Compound	Space group	Case	Theory	Remark	Barrier to splitting gaseous H2 in the try's functional [eV]	Barrier to splitting adsorbed H2 in the try's functional [eV]	Transition-state energy for splitting H2 in the try's functional [eV]	Energy of H2's fragments side by side in the try's functional [eV]
ZrAsS	Immm, No. 71	(011)-oriented surface	r2SCAN+rVV10	on (011), next to S and Zr	1.33	1.47	1.33	1.15